Simulation summary

## W₂FeB₂ (Immm, no. 71), (011) slab
DFT-r2SCAN results
surface energy: 3.4 J/m²

## Be₃TaN₃ (P6₃/mmc, no. 194), (0001) slab
DFT-r2SCAN results
surface energy: 1.8 J/m²

## PbY8In7O24 (P-1), (11-1) surface
DFT-r2SCAN results
surface energy: 1.2 J/m²

## Mo3Ru (Pm-3n), (111) surface
DFT-r2SCAN results
surface energy: 3.0 J/m²

## CaIr₂SiAs (P4/nmm, no. 129), (001) slab
DFT-r2SCAN results
surface energy: 1.1 J/m²

## Ti₄AgGa₇Al₄ (Pmmm, no. 47), (001) slab
DFT-r2SCAN results
surface energy: 1.3 J/m²

## Zr₃FeAl₅ (P3̄m1, no. 164), (112̄2) slab
DFT-r2SCAN results
surface energy: 1.9 J/m²

## Er₆Pd₂Pt (P6̄2m, no. 189), (101̄0) slab
r²SCAN+rVV10 results
surface energy: 1.3 J/m²

## SrPt₅Ge₂ (Immm, no. 71), (100) slab
DFT-r2SCAN results
surface energy: 1.2 J/m²

## La₂Th₂UO₁₀ (R3̄m, no. 166), (011̄5) slab
DFT-r2SCAN results
surface energy: 0.8 J/m²

## Li₂HgZnGa₂S₆ (C2, no. 5), (101) slab
DFT-r2SCAN results
surface energy: 0.5 J/m²

## TiTa₄N₅ (R3̄m, no. 166), (011̄2) slab
DFT-r2SCAN results
surface energy: 2.9 J/m²

## Ta₃Ir₄Al₂Sb₃ (Fmm2, no. 42), (101) slab
r²SCAN+rVV10 results
remark: may be polar
surface energy: 2.0 J/m²

## Na4ZnWN4 (I222), (011) surface
DFT-r2SCAN results
surface energy: 0.8 J/m²

## NdBeSiBN₄ (P31c, no. 159), (0001) slab
DFT-r2SCAN results
remark: may be polar
surface energy: 1.1 J/m²

## PbIn6Hf(BO3)8 (R-3), (10-14) surface
DFT-r2SCAN results
surface energy: 1.1 J/m²

## BaHf₁₂P₁₅ (P6̄2m, no. 189), (0001) slab
DFT-r2SCAN results
surface energy: 0.5 J/m²

## LaZn₃As₃ (R3̄, no. 148), (112̄6) slab
DFT-r2SCAN results
surface energy: 0.7 J/m²

## Ba₅Ru₂O₉(O₂) (C2/c, no. 15), (110) slab
r²SCAN+rVV10 results
remark: perhaps lowered by a distortion
surface energy: 1.0 J/m²

## Mn₂Co₂Ni₂SnGe (Pmmm, no. 47), (001) slab
DFT-r2SCAN results
surface energy: 1.9 J/m²

## Sc₁₅Zr₂₁B₄C₃₆ (P4mm, no. 99), (001) slab
DFT-r2SCAN results
surface energy: 1.4 J/m²

## SrLaMgTaO₆ (Pc, no. 7), (001) slab
DFT-r2SCAN results
surface energy: 1.4 J/m²

## K₇Sc₈SbSe₁₈ (C2/m, no. 12), (201̄) slab
r²SCAN+rVV10 results
surface energy: 0.5 J/m²

## Ca₃Al₂Te₂O₁₂ (P1, no. 1), (11̄1) slab
DFT-r2SCAN results
remark: may be polar
surface energy: 1.5 J/m²